compound  space group  system  functional  remark  result
amorphous In-Ga-Zn-O (In:Ga:Zn = 3:1:1)  -  O atom (bonded to 4 In; 2.65 Å from the defect) at an O vacancy (charge 0; the missing O was bonded to 2 In and 2 Zn; nearest metals Zn at 1.5 Å, In at 1.9 Å, In at 2.3 Å, Zn at 2.3 Å and Zn at 3.5 Å)  DFT-r2SCAN  such values missed their lab check; a learned potential made the glass; it may ionize in a larger cell  quadrupole coupling C_Q of ¹⁷O 3.33 MHz; field-gradient asymmetry η 0.68
amorphous Ga-Zn-O with Ga:Zn = 1:1  -  O atom (bonded to 2 Ga and 1 Zn; 2.82 Å from the defect) at an O vacancy holding two H (charge +2; as one H on metal and a hydroxyl; the missing O was bonded to 1 Ga and 2 Zn; nearest metals Ga at 1.7 Å, Zn at 2.1 Å, Zn at 2.1 Å, Zn at 2.9 Å and Zn at 3.8 Å)  DFT-r2SCAN  not checked against measurements; a learned potential made the glass; without the cell's charged background, about 0.2 eV higher per unit of positive charge; with the core hole its sign may differ  initial-state O 1s binding-energy shift (relative to its element's mean in the defect-free film) 0.18 eV; initial-state O 1s binding-energy shift (relative to the same atom without the defect) 0.31 eV
4H-carborundum  P6<sub>3</sub>mc  magnesium at the silicon position complexed with arsenic at the silicon position, 4H polytype, charge -1, on the Si site with 4 C at 1.88 to 1.89 Å, atom: Mg with 4 C at 2.07 to 2.09 Å, part of the defect  PBEsol ΔSCF on r2SCAN geometries  such values missed their lab check, which had only other elements; the frozen core may make Mg's shifts 10 to 20% too large  core-level Mg 2p binding-energy shift (relative to Mg on Si's site at charge -2) 0.40 eV
the reaction CH3CH2I* → CH3CHI* + H* on Ir(111) precovered with 7.8 Cl per nm²  -  1.03 nm² cell  RPBE//rev-vdW-DF2  the barrier may be too high, as the path starts above the reactants' lowest state; the layer rearranges into a higher form than its reference, and a lower one may exist; the search may have missed a lower arrangement of the layer  reverse activation barrier from the separately adsorbed products 0.72 eV; energy of the transition state relative to the gas-phase reactant 2.91 eV; energy of the transition state less that on the clean surface, both relative to the gas 2.07 eV
GaN(10-10) with all outermost Ga and N atoms singly capped by F and H respectively  -  etch step *Ga + *NH + HF(g) + HF(g) → *Ga-F + *NH-H + HF(g) (HF splitting its H-F bond over Ga and NH, with a second HF as the proton's relay), 0.99 nm² cell  r2SCAN+rVV10  the saddle covers only a later part of the step  change in the cell's outward dipole (at the transition state, from the surface before the step) -0.04 e Å
rock salt AlN with Be on 4.17% of the cation sites and Zr on 4.17% of the cation sites  -  stress-free, one quasi-random Al44Be2Zr2N48 cell  r2SCAN+rVV10  -  effective coordination number of N 5.8; mean bond length of N 2.018 Å
tantalum interfacial diffusion at the coincidence-lattice interface of Cu(111) against Si<sub>3</sub>N<sub>4</sub>(0001) in its β phase  -  matched at 9:1 surface cells, rotated by 0°, Si3N4 strained by -0.3% and -0.3%  DFT-PBEsol  the same calculation in r2SCAN missed its lab check; an idealized interface  energy of the substitutional Ta above the most stable state of Ta there 0.07 eV; energy of the pair of substitutional Ta and a vacancy on Cu sites above the most stable state of Ta there 0.00 eV; energy of the Ta interstitial or interstitialcy above the most stable state of Ta there 0.47 eV
bare (100) surface of MgO  -  ordered monolayer of the carboxylic acid C9H18O2 (R-COOH → RCOO* + H*, R = octyl, H* on a surface anion), 3.79 molecules per nm², 1 per cell  rev-vdW-DF2  this kind of calculation missed its lab check; such changes were mostly too negative  change in work function on coating (the step in the vacuum level, with no band bending) 0.87 eV
ZB indium monoarsenide  -  boron interstitial defect, charge +1, no free-carrier scattering, 1e20 defects/cm³  r2SCAN + T-matrix and Boltzmann transport  this method missed its lab check on dopants that give free carriers; the defect's scattering is probably a little low; the host's gap nearly or wholly closes in this functional  lattice thermal conductivity at 300 K (with only the defect's force-constant change, as if it had no mass) 10.4 W/(m K)
cyclo[C(O)CH<sub>2</sub>CH<sub>2</sub>CHCHCH<sub>2</sub>CH<sub>2</sub>CH]_ad + O_ad → cyclo[C(O)CH<sub>2</sub>CH<sub>2</sub>CCHCH<sub>2</sub>CH<sub>2</sub>CH]_ad + OH_ad on the (111) surface of Pt  -  -  harmonic transition-state theory on RPBE//rev-vdW-DF2  -  log10 of the forward rate constant in s⁻¹ (200 °C, per site at unit coverages) 2.3; log10 of the forward rate constant in s⁻¹ (300 °C, per site at unit coverages) 4.3; log10 of the forward rate constant in s⁻¹ (400 °C, per site at unit coverages) 5.7; log10 of the backward rate constant in s⁻¹ (300 °C, per site at unit coverages) 4.1
amorphous In-Ga-O with In:Ga = 1:5  -  O atom (bonded to 3 Ga; 2.93 Å from the defect) at an O vacancy (charge 0; the missing O was bonded to 3 Ga; nearest metals Ga at 1.5 Å, Ga at 2.0 Å, Ga at 2.1 Å, In at 3.5 Å and Ga at 3.7 Å)  DFT-r2SCAN  such values missed their lab check; a learned potential made the glass  quadrupole coupling C_Q of ¹⁷O 4.57 MHz; field-gradient asymmetry η 0.69
alpha-aluminum(III) oxide  -  missing oxygen atom complexed with nitrogen at the oxygen position, net spin 0 μB at charge +1 and 1 μB at charge 0  HISS  such barriers missed their lab check, and real ones can be far lower  classical capture barrier from the configuration-coordinate curves (electron capture at charge +1) 1.62 eV; Marcus capture barrier (electron capture at charge +1) 1.42 eV; classical capture barrier from the configuration-coordinate curves (hole capture at charge 0) 1.80 eV; Marcus capture barrier (hole capture at charge 0) 1.58 eV
the reaction Ni(C2H5)Cl* → Ni(C2H4)Cl* + H* on Ni(111)  -  -  RPBE//rev-vdW-DF2  this method puts whole depositions too far uphill  reaction energy (each species adsorbed separately) -0.30 eV
polar orthorhombic ZrO<sub>2</sub> (space group 29) with cation-site La at 6.25% and compensating O vacancies on 1.56% of the O sublattice  -  clamped to the polar phase's (111) plane at 0% biaxial strain, in its own lowest orientation, one quasi-random Zr30La2O63 cell  DFT-PBEsol  not checked against measurements  energy relative to the polar Pca21 film 0.0 meV per formula unit
one Cu adatom at the A step of Re(0001), the step with a square microfacet  -  -  transition-state theory on r2SCAN+rVV10  this method missed its lab check on barriers  rate per path of hopping along the step's foot (25 °C) 69 s⁻¹; rate per path of hopping along the step's foot (100 °C) 11000 s⁻¹; rate per path of hopping along the step's foot (250 °C) 3.6e+06 s⁻¹; rate per path of hopping along the step's foot (400 °C) 8.9e+07 s⁻¹
2×2 Al adatom structure of clean AlN(000-1)  -  reaction N2H4(g) → N2H3* + H* (dissociative adsorption; N2H3 goes to the Al adatom and H to the N rest atom) at an adatom and the nearest rest atom (bare Al and bare N), 1.00 nm² cell  r2SCAN+rVV10  -  zero-point correction to the activation barrier (from the adsorbed state) -0.16 eV; zero-point correction to the transition-state energy (relative to the separated reactants) -0.06 eV; zero-point correction to the adsorption energy before reaction 0.09 eV; zero-point correction to the reaction energy (from the separated reactants to the product) 0.02 eV
Ti (titanium)  P6<sub>3</sub>/mmc  phosphorus interstitial defect, under 1 bar each of PH3 and H2, if no compound forms  DFT-r2SCAN  not checked against measurements; beyond the dilute limit, so only a formal value  log10 of the solubility in P atoms per host atom (100 °C) 16.9; log10 of the solubility in P atoms per host atom (400 °C) 9.6; log10 of the solubility in P atoms per host atom (800 °C) 6.4
the reaction CH3OH* → CH3* + OH* on Mo(110) precovered with 2.3 (Cp) per nm²  -  1.75 nm² cell  RPBE//rev-vdW-DF2  the reactant is unbound in this method, so this means little  activation barrier from the adsorbed reactant 0.95 eV
Ti<sub>2</sub>CN  I4<sub>1</sub>/amd  beryllium interstitial defect, an ordered alloy  DFT-r2SCAN  not checked against measurements  solution energy (against bulk Be) 3.47 eV
C-type yttrium sesquioxide  -  vanadium at the yttrium position, in its lowest form at each charge  DFT-r2SCAN  not checked against measurements  transition level above valence band (0/-1) 3.45 eV; pressure coefficient of the transition level's height above the valence band (0/-1) 43 meV/GPa; pressure coefficient of the transition level's depth below the conduction band (0/-1) -16 meV/GPa
beta-gallium sesquioxide  -  rhenium at the gallium position, charge +3, spin 1/2, on the Ga site with 6 O at a mean 2.00 Å, about Cs symmetry, nucleus: Ga with 4 O at 1.80 to 1.99 Å, 3.44 Å from the atom with the most spin  r2SCAN on HSE06 geometries  -  quadrupole coupling eQVzz/h of ⁶⁹Ga 49.3 MHz; net spin on the atom (in its Voronoi cell) 0.001 electrons
pristine Co(0001)  -  adsorbed product of the step AlHMe2 → AlMe2* + H*, coverage 1.19 per nm²  r2SCAN on r2SCAN+rVV10 geometries  the product may have lower forms  work function with the adsorbate 4.55 eV
amorphous In-Ga-Zn-O (In:Ga:Zn = 1:3:6)  -  O atom (bonded to 4 Zn; 2.83 Å from the defect) at interstitial H (charge -1; as a hydroxyl; nearest metals Zn at 2.5 Å, Zn at 2.6 Å, In at 2.7 Å, In at 2.8 Å and In at 3.1 Å)  LAK on r2SCAN geometries  such values missed their lab check; a learned potential made the glass; metals trap two of the electrons, and in HSE06 such forms are almost never as stable as charge +1  quadrupole coupling C_Q of ¹⁷O 0.74 MHz
baddeleyite-type hafnium(IV) oxide  -  yttrium at the hafnium position complexed with lutetium at the hafnium position, charge -1, spin 1/2, about C1 symmetry, nucleus: O with 2 Hf at 1.99 to 2.11 Å and 1 Y at 2.17 Å, 2.92 Å from the atom with the most spin  DFT-HSE06  this charge is never the stable one  net p spin on the atom (in its PAW sphere) 0.023 electrons
glassy In<sub>2</sub>O<sub>3</sub>  -  O atom (neighbours In at 2.08 Å (which has 5 O), In at 2.17 Å (6 O), In at 2.20 Å (6 O), In at 2.58 Å (6 O)), defect-free, quenched sample 5, 1 eV broadening, energy scale calibrated to ZnO's measured peak  LAK with a full core hole on r2SCAN geometries  such values missed their lab check; a learned potential made the glass  onset of the O K-edge absorption (where the cross-section reaches 0.25 Mb) 531.34 eV; centroid of the O K-edge absorption (over 528 to 548 eV) 537.80 eV; peak energy of the O K-edge absorption (1st of 2 peaks) 533.5 eV; peak energy of the O K-edge absorption (2nd of 2 peaks) 537.9 eV
amorphous In-Zn-O with In:Zn = 2:1  -  O atom (bonded to 3 In; 2.77 Å from the defect) at an O vacancy holding two H (charge 0; as two H on metals; the missing O was bonded to 2 In and 2 Zn; nearest metals Zn at 2.1 Å, In at 2.3 Å, In at 2.5 Å, In at 3.0 Å and Zn at 3.3 Å)  HSE06 on r2SCAN geometries  such values missed their lab check; a learned potential made the glass; includes a lasting rearrangement of the glass  quadrupole coupling C_Q of ¹⁷O 5.23 MHz
gas-phase reaction CaMe2 → CaMe + Me  -  -  a collision-limit estimate on CCSD(T)//PBE0-D3(BJ)  not checked against measurements  log10 of an upper bound on the high-pressure rate constant in s⁻¹ (200 °C) -7.3; log10 of an upper bound on the high-pressure rate constant in s⁻¹ (300 °C) -3.2; log10 of an upper bound on the high-pressure rate constant in s⁻¹ (400 °C) -0.3
HfN (hafnium(III) nitride)  Fm-3m  P trapped at a vacancy of N, P next to 6 Hf, including the vacancy's formation, P taken from PH3 with release of H2, removed N referred to the pure element  r2SCAN+rVV10 on rescaled r2SCAN geometries  not checked against measurements  solution energy (without zero-point energy) 3.72 eV; solution energy (with zero-point energy from r2SCAN) 3.57 eV
polar orthorhombic (Pca21) HfO2 with Eu on 6.25% of the cation sites and compensating vacancies on 1.56% of the O sites  -  stress-free, one quasi-random Hf30Eu2O63 cell, uniform polarization reversal with the polar and spacer layers swapping roles  r2SCAN+rVV10  -  mean travel of the anions relative to the cations 0.537 Å; effective charge of an anion over its travel -1.94 e
elementary step HCHO* → CH<sub>2</sub>* + O* on CH<sub>2</sub>CHCHCH<sub>2</sub>-covered Ru(0001) with 2.0 preadsorbed CH<sub>2</sub>CHCHCH<sub>2</sub> per nm²  -  1.02 nm² cell  harmonic transition-state theory on rev-vdW-DF2  this method missed its lab check on clean surfaces' barriers; any barrier to entering the layer is left out  log10 of the reaction probability per collision from the gas (300 °C, if the layer doesn't block it) -0.1
2H-MoTe2 (P63/mmc) with W on 4.17% of the Mo sites (5.4×10²⁰ cm⁻³)  -  bulk layered crystal, periodic array of neutral dopants, at the undoped r2SCAN+rVV10 lattice, site symmetry -6m2  r2SCAN+rVV10  not checked against measurements  mean nearest-neighbor distance of W 2.723 Å; displacement of W from the lattice site 0.00 Å; mean nearest-neighbor distance of the replaced atom in the undoped host 2.722 Å
Ni substituting for Cu at the (112)[1-10] symmetric tilt grain boundary in θ-CuAl<sub>2</sub>  -  1.21 solute atoms per nm²  DFT-r2SCAN  may include another fault beside the boundary; a lower structure may exist  shortest Ni-Al distance 2.40 Å; shortest Ni-Cu distance 2.54 Å; expansion normal to the boundary, relative to the clean one -0.02 Å